Simulation summary

* amorphous GaZnO_x (Ga/Zn = 1/1), O atom (neighbours Ga at 1.81 Å (which has 4 O), Zn at 1.85 Å (4 O), Zn at 1.91 Å (4 O)), quenched, defect-free, sample ID 8: r²SCAN (remark: not checked against measurements; a learned potential made the glass) initial-state O 1s binding-energy shift (relative to its element's mean in the defect-free film) -0.46 eV
* AlHI₂* → AlI₂* + H* on Al/Cu-terminated η2-CuAl(001) (axes b < c < a): RPBE//rev-vdW-DF2 activation barrier from the adsorbed reactant 0.75 eV, energy of the transition state relative to the gas-phase reactant -0.75 eV
* amorphous Ga2O3, O atom (neighbours Ga at 1.85 Å (which has 4 O), Ga at 1.89 Å (5 O), Ga at 1.92 Å (5 O)), defect-free, quenched sample 6, 1 eV broadening, energy scale calibrated to ZnO's measured peak: LAK with a full core hole on r2SCAN geometries (remark: such values missed their lab check; a learned potential made the glass) onset of the O K-edge absorption (where the cross-section reaches 0.25 Mb) 532.57 eV, centroid of the O K-edge absorption (over 528 to 548 eV) 539.17 eV, peak energy of the O K-edge absorption (1st of 4 peaks) 534.0 eV, peak energy of the O K-edge absorption (2nd of 4 peaks) 537.1 eV, peak energy of the O K-edge absorption (3rd of 4 peaks) 540.3 eV, peak energy of the O K-edge absorption (4th of 4 peaks) 545.9 eV
* Zr in P6₃/mmc, No. 194, (0001)[21̄1̄0] shear loading, all other σij = 0: r²SCAN strain normal to the plane (at 17.5% shear strain) 0.3 %, strain normal to the plane (at 19.2% shear strain) 0.3 %, strain normal to the plane (at 21% shear strain) 0.3 %
* amorphous In-Zn oxide (In:Zn = 5:1), O atom (bonded to 3 In; 2.90 Å from the defect) at interstitial H (charge -1; as H on metal; nearest metals In at 1.9 Å, In at 1.9 Å, In at 3.2 Å, In at 3.2 Å and In at 3.5 Å): r²SCAN (remark: such values missed their lab check; a learned potential made the glass; usually not the lowest form at this charge; includes a lasting rearrangement of the glass) quadrupole coupling C_Q of ¹⁷O 2.92 MHz, field-gradient asymmetry η 0.89
* Re in P6₃/mmc, No. 194, Li substituting for Re at the I2 intrinsic stacking fault on (0001): PBEsol on r2SCAN geometries (remark: not checked against measurements) segregation energy (on the site nearest the fault plane, negative if bound) 0.004 eV, segregation energy (on the lowest site near the fault, negative if bound) -0.046 eV
* 4H-SiC in P6₃mc, No. 186, Mg–Sc complex (MgSi–ScSi), 4H polytype, charge -1, spin 1, on the hexagonal site of Si and the quasi-cubic site of Si, about C1 symmetry, nucleus: Si with 4 C at 1.81 to 1.89 Å, 1.81 Å from the atom with the most spin: HSE (remark: the ground state is unsure) net spin on the atom (in its Voronoi cell) 0.005 electrons, net s spin on the atom (in its PAW sphere) -0.003 electrons, net p spin on the atom (in its PAW sphere) -0.008 electrons, net d spin on the atom (in its PAW sphere) 0.011 electrons
* TiC in Fm3̄m, No. 225, vacancy-assisted Os migration, substitutional on the C site, paired with V_C: r²SCAN Bader charge of Os (in the lowest state) -1.12 e, magnetic moment of Os (in the lowest state) 0 μB, relaxation volume (in the lowest state) 15.9 Å³, shortest Os-Ti distance (in the lowest state) 2.16 Å, shortest Os-C distance (in the lowest state) 2.52 Å